Relaxed structures from a DFT study of these cases:
- bulk tetragonal (P4mm) BaTiO3; stress-free
- bulk cubic perovskite SrRuO3; stress-free
- bulk fcc Pt; stress-free
- a shorted capacitor of tetragonal (P4mm) BaTiO3 (001) on SrO-ended SrRuO3(001) and under Pt(001); 17 cation planes thick, ending in TiO2, cubic perovskite SrRuO3 and fcc Pt strained to fit the film, abrupt single-domain model

They can include metastable forms, forms that only their symmetry keeps from distorting, and reference structures, such as a clean host or a free molecule. Many lattices were held, and may come from another functional. Learned potentials proposed many of the starting structures, and made any amorphous part.

A periodic stack of film and electrode (8 Ba, 36 O, 10 Pt, 3 Ru, 4 Sr and 9 Ti atoms), relaxed in r2SCAN+rVV10 with its third lattice vector free:
70
Lattice="3.9652 0 0 0 3.9652 0 0 0 58.5707" pbc="T T T"
O 1.983 1.983 0.035
Ti 1.983 1.983 1.882
O 1.983 0 2.011
O 0 1.983 2.011
Ba 0 0 3.969
O 1.983 1.983 4.082
Ti 1.983 1.983 5.927
O 1.983 0 6.059
O 0 1.983 6.059
Ba 0 0 8.021
O 1.983 1.983 8.135
Ti 1.983 1.983 9.981
O 1.983 0 10.111
O 0 1.983 10.111
Ba 0 0 12.072
O 1.983 1.983 12.184
Ti 1.983 1.983 14.029
O 1.983 0 14.161
O 0 1.983 14.161
Ba 0 0 16.123
O 1.983 1.983 16.237
Ti 1.983 1.983 18.082
O 1.983 0 18.212
O 0 1.983 18.212
Ba 0 0 20.171
O 1.983 1.983 20.284
Ti 1.983 1.983 22.129
O 1.983 0 22.26
O 0 1.983 22.26
Ba 0 0 24.22
O 1.983 1.983 24.335
Ti 1.983 1.983 26.182
O 1.983 0 26.31
O 0 1.983 26.31
Ba 0 0 28.258
O 1.983 1.983 28.377
Ti 1.983 1.983 30.237
O 1.983 0 30.281
O 0 1.983 30.281
Pt 1.983 0 32.391
Pt 0 1.983 32.391
Pt 0 0 34.399
Pt 1.983 1.983 34.386
Pt 1.983 0 36.326
Pt 0 1.983 36.326
Pt 0 0 38.244
Pt 1.983 1.983 38.271
Pt 1.983 0 40.172
Pt 0 1.983 40.172
Sr 0 0 42.945
O 1.983 1.983 42.923
Ru 1.983 1.983 44.801
O 1.983 0 44.852
O 0 1.983 44.852
Sr 0 0 46.766
O 1.983 1.983 46.793
O 1.983 0 48.729
O 0 1.983 48.729
Ru 1.983 1.983 48.703
Sr 0 0 50.621
O 1.983 1.983 50.657
Ru 1.983 1.983 52.601
O 1.983 0 52.67
O 0 1.983 52.67
Sr 0 0 54.49
O 1.983 1.983 54.612
Ti 1.983 1.983 56.428
O 1.983 0 56.522
O 0 1.983 56.522
Ba 0 0 58.485

A periodic stack of film and electrode (8 Ba, 36 O, 10 Pt, 3 Ru, 4 Sr and 9 Ti atoms), relaxed in r2SCAN+rVV10 with its third lattice vector free:
70
Lattice="3.9652 0 0 0 3.9652 0 0 0 58.5816" pbc="T T T"
O 1.983 0 1.912
O 0 1.983 1.912
Ti 1.983 1.983 2.044
O 1.983 1.983 3.888
Ba 0 0 4.008
O 1.983 0 5.971
O 0 1.983 5.971
Ti 1.983 1.983 6.106
O 1.983 1.983 7.949
Ba 0 0 8.066
O 1.983 0 10.027
O 0 1.983 10.027
Ti 1.983 1.983 10.16
O 1.983 1.983 12.004
Ba 0 0 12.121
O 1.983 0 14.085
O 0 1.983 14.085
Ti 1.983 1.983 14.22
O 1.983 1.983 16.063
Ba 0 0 16.179
O 1.983 0 18.14
O 0 1.983 18.14
Ti 1.983 1.983 18.274
O 1.983 1.983 20.117
Ba 0 0 20.235
O 1.983 0 22.197
O 0 1.983 22.197
Ti 1.983 1.983 22.332
O 1.983 1.983 24.174
Ba 0 0 24.291
O 1.983 0 26.249
O 0 1.983 26.249
Ti 1.983 1.983 26.38
O 1.983 1.983 28.225
Ba 0 0 28.349
O 1.983 0 30.313
O 0 1.983 30.313
Ti 1.983 1.983 30.409
O 1.983 1.983 32.223
Sr 0 0 32.346
O 1.983 0 34.164
O 0 1.983 34.164
Ru 1.983 1.983 34.236
Sr 0 0 36.212
O 1.983 1.983 36.177
O 1.983 0 38.103
O 0 1.983 38.103
Ru 1.983 1.983 38.129
O 1.983 1.983 40.035
Sr 0 0 40.058
O 1.983 0 41.968
O 0 1.983 41.968
Ru 1.983 1.983 42.02
Sr 0 0 43.862
O 1.983 1.983 43.895
Pt 1.983 0 46.614
Pt 0 1.983 46.614
Pt 0 0 48.539
Pt 1.983 1.983 48.515
Pt 1.983 0 50.458
Pt 0 1.983 50.458
Pt 0 0 52.386
Pt 1.983 1.983 52.399
Pt 1.983 0 54.394
Pt 0 1.983 54.394
O 1.983 0 56.507
O 0 1.983 56.507
Ti 1.983 1.983 56.556
O 1.983 1.983 58.416
Ba 0 0 58.539
